| crystal | functional | remark | result |
|---|---|---|---|
| amorphous Zr53B25Mo22 | DFT-r2SCAN | a learned potential made the glass | ρ 6.944 g/cm^3; average coordination number 11.6; average bond length 2.899 Å; formation energy relative to the pure elements -0.118 eV atom⁻¹ |
| glassy Si–C–H (17 at.% Si, 33 at.% C and 50 at.% H, density 2.087 g/cm³) | r2SCAN+rVV10 | a learned potential made the glass | E-modulus 121 GPa; average bond length 1.806 Å; formation energy relative to the pure elements -0.0183 eV atom⁻¹; mean normal stress (positive in compression) 9.7 GPa |
| glassy Sb6Se40Te54 | r2SCAN with HSE06's shift | a learned potential made the glass | RI at 1550 nm 4.386 |
| amorphous Sb12Te49Se39 | r2SCAN+rVV10 | a learned potential made the glass | ρ 5.377 g/cm^3; E-modulus 18.2 GPa; average coordination number 2.30; average bond length 2.689 Å; formation energy relative to the pure elements 0.0287 eV atom⁻¹ |
| glassy As21Se29Te50 | r2SCAN+rVV10 | a learned potential made the glass | ρ 5.128 g/cm^3; E-modulus 16.9 GPa; average coordination number 2.30; average bond length 2.617 Å; formation energy relative to the pure elements 0.0616 eV atom⁻¹ |
| glassy Si0.53Al0.47OxNy (N/(N+O) = 0.15) | DFT-r2SCAN | a learned potential made the glass | static dielectric constant 7.05 |
| glassy Si0.64C0.3N0.06 (density 2.650 g/cm³) | r2SCAN+rVV10 | a learned potential made the glass | E-modulus 203 GPa; average bond length 2.047 Å; formation energy relative to the pure elements 0.101 eV atom⁻¹; mean normal stress (positive in compression) -4.9 GPa |
| glassy Ge50In14Te36 | r2SCAN with HSE06's shift | a learned potential made the glass | RI at 1550 nm 4.702 |
| glassy Ti0.56Bi0.44O1.78 | r2SCAN with HSE06's shift | a learned potential made the glass | computed Tauc-plot optical bandgap 3.73 eV; RI at 633 nm 2.424 |
| glassy Si0.65Al0.18Ti0.11Zr0.06O1.91 | r2SCAN with HSE06's shift | a learned potential made the glass | computed Tauc-plot optical bandgap 4.61 eV; RI at 633 nm 1.594 |
| glassy B62C8N30 (density 2.645 g/cm³) | r2SCAN with HSE06's shift | a learned potential made the glass; this method failed a lab check: refractive index | RI at 633 nm 2.923 |
| glassy As31Ge19S50 | DFT-HSE06 | a learned potential made the glass | computed E_g excluding tail states 2.46 eV |
| non-crystalline B18Fe77Nb5 | DFT-r2SCAN | a learned potential made the glass | ρ 7.482 g/cm^3; average coordination number 12.2; average bond length 2.501 Å; formation energy relative to the pure elements 0.0326 eV atom⁻¹ |
| amorphous N47Si27B15H11 at 1.827 g/cm³ | DFT-r2SCAN | a learned potential made the glass | static dielectric constant 5.07 |
| glassy Se0.4Te0.3Ge0.2P0.1 | r2SCAN+rVV10 | a learned potential made the glass | ρ 4.573 g/cm^3; E-modulus 17.3 GPa; average coordination number 2.53; average bond length 2.471 Å; formation energy relative to the pure elements -0.0469 eV atom⁻¹ |
| glassy S7Sb5Se43Te45 | r2SCAN+rVV10 | a learned potential made the glass | ρ 5.051 g/cm^3; E-modulus 16.6 GPa; average coordination number 2.18; formation energy relative to the pure elements 0.0779 eV atom⁻¹ |
| amorphous Si40N35H25 at 2.355 g/cm³ | r2SCAN with HSE06's shift | a learned potential made the glass; this method failed a lab check: refractive index | RI at 633 nm 2.206 |
| amorphous In11Sn7Se52Te30 | r2SCAN with HSE06's shift | a learned potential made the glass | RI at 1550 nm 3.686 |
| amorphous Ni50B29W21 | DFT-r2SCAN | a learned potential made the glass | ρ 11.43 g/cm^3; average coordination number 11.7; average bond length 2.429 Å; formation energy relative to the pure elements -0.0492 eV atom⁻¹ |
| glassy Si0.94Na0.06O1.91 | r2SCAN with HSE06's shift | a learned potential made the glass | computed Tauc-plot optical bandgap 7.68 eV; RI at 633 nm 1.471 |
| amorphous Ta50Ti37Bi13 oxide | r2SCAN with HSE06's shift | a learned potential made the glass | computed Tauc-plot optical bandgap 4.18 eV; RI at 633 nm 2.236 |
| non-crystalline B14Fe80Si6 | DFT-r2SCAN | a learned potential made the glass | ρ 7.229 g/cm^3; average coordination number 12.3; average bond length 2.509 Å; formation energy relative to the pure elements 0.00683 eV atom⁻¹ |
| glassy Ge10Sb35Se33Te22 | DFT-r2SCAN | a learned potential made the glass | static dielectric constant 30.9 |
| glassy Se52Si21Te27 | DFT-r2SCAN | a learned potential made the glass | static dielectric constant 11.3 |
| amorphous Si50La35Ti15 oxide | r2SCAN with HSE06's shift | a learned potential made the glass | computed Tauc-plot optical bandgap 4.80 eV; RI at 633 nm 1.821 |
| amorphous Hf57Al23Mg20 oxide | r2SCAN with HSE06's shift | a learned potential made the glass | computed Tauc-plot optical bandgap 5.67 eV; RI at 633 nm 1.934 |
| glassy Si0.58Al0.3Zr0.12OxNy (N/(N+O) = 0.35) | DFT-r2SCAN | a learned potential made the glass | static dielectric constant 9.28 |
| amorphous As15S85 | a learned potential | - | ρ 2.313 g/cm^3; number of atoms per unit volume 36.20 atoms/nm³; average coordination number 2.15 |
| glassy Ge11Sb25Se35Te29 | r2SCAN with HSE06's shift | a learned potential made the glass; this method failed a lab check: Tauc gap, between like materials | computed Tauc-plot optical bandgap 1.08 eV |
| amorphous Si83Na17 oxide | r2SCAN with HSE06's shift | a learned potential made the glass | computed Tauc-plot optical bandgap 6.96 eV; RI at 633 nm 1.477 |
| non-crystalline Ca0.7Ti0.2Y0.1 | DFT-r2SCAN | a learned potential made the glass | ρ 2.080 g/cm^3; average coordination number 12.1; average bond length 3.710 Å; formation energy relative to the pure elements 0.201 eV atom⁻¹ |
| glassy Ta0.5Ti0.3Bi0.2O2.15 | r2SCAN with HSE06's shift | a learned potential made the glass | computed Tauc-plot optical bandgap 4.05 eV; RI at 633 nm 2.290 |